Calculated properties

r2SCAN+rVV10 run on one Y atom on a free-standing 1H-MoS2 sheet missing one complete MoS_6 trigonal prism, where it lands finished: minimum Y–S distance = 3.19 angstrom